We ran DFT-r2SCAN on crystalline InAs (F-43m) containing 6.25 Ca_In impurities per hundred In sites (1.1×10²¹ cm⁻³) (neutral dopants in a periodic supercell, undoped r2SCAN+rVV10 lattice parameters) (remark: not checked against measurements) and found that its change from spin-orbit coupling in the Fermi level's depth in the band (undoped host with as many holes in rigid bands) is 0.102 eV. We ran r2SCAN+rVV10 with HSE06 band edges on an interstitial nitrogen atom in indium phosphide (InP) (remark: a lower state may be missing; a charge may not be stable) and found that its transition level above valence band (+2/+1) is 0.06 eV and its transition level below conduction band (+2/+1) is 1.36 eV. When a single Zr adatom on clean NiSi(010) (Pnma setting with b as the shortest axis) is calculated with RPBE (remark: the same calculation in r2SCAN+rVV10 missed its lab check on metal adatoms; the adatom is metastable, as it's lower once it enters or rearranges the surface; the thin slab distorts; the surface is metastable, as it has a lower form), the adsorption energy from the free atom (negative if bound) is -6.384 eV. When a carbon dopant on a nitrogen site paired with a carbon dopant on a nitrogen site in aluminum nitride (AlN) (charge -1, spin 1/2, about Cs symmetry, nucleus: Al with 1 C at 1.91 Å and 3 N at 1.91 to 1.93 Å, 1.91 Å from the atom with the most spin) is calculated with PBEsol on HSE06 geometries (remark: the isotropic part lacks core polarization), the isotropic ²⁷Al hyperfine coupling a is 10.9 MHz and the axial ²⁷Al hyperfine coupling b (A∥ = a + 2b) is 1.82 MHz. When atomic H on Me-amd-precovered (2.5 nm⁻²) Ir(111) (1.61 nm² cell, Me-amd: N,N'-dimethylacetamidinate) is calculated with optB88-vdW//rev-vdW-DF2 (remark: the same calculation in rev-vdW-DF2 missed its lab check on clean surfaces; the clean surface's cell may differ in width), the change in adsorption energy from the clean surface (positive if weaker) is 0.01 eV. When interstitial H in amorphous In-La oxide (In:La = 5:1) (mean over 5 sites with 2 In around the site) is calculated with DFT-HSE06 (remark: a learned potential made the glass; not checked against measurements), the lowest single-hop barrier (charge -1, H moves among the metals) is 0.58 eV. We ran LAK on r2SCAN geometries on an O atom (bonded to 3 Ga; 3.09 Å from the defect) at an O vacancy (charge +2; the missing O was bonded to 3 Ga; nearest metals Ga at 2.1 Å, Ga at 2.5 Å, Ga at 2.8 Å, Ga at 3.1 Å and Ga at 3.2 Å) in non-crystalline In-Ga oxide of metal composition In:Ga = 1:5 (remark: such values missed their lab check; a learned potential made the glass) and found that its quadrupole coupling C_Q of ¹⁷O is 3.89 MHz. We ran RPBE molecular dynamics on one impact of a neutral 75 eV Ar atom on clean Si(100)-p(2×2) asymmetric-dimer surface after addition of 13.5 F/nm² (incident along the surface normal, aim point 0.1 Å from the topmost Si, trajectory 1.30 Å from one F (0.8 Å above the top) and 1.50 Å from another F (0.6 Å above the top), T = 0 K) (remark: not checked against measurements; one trajectory, not a mean) and found that its greatest depth of the Ar (below the host's highest atom, negative above it) is -0.81 Å and its greatest recoil energy of any of the slab's atoms is 43.71 eV.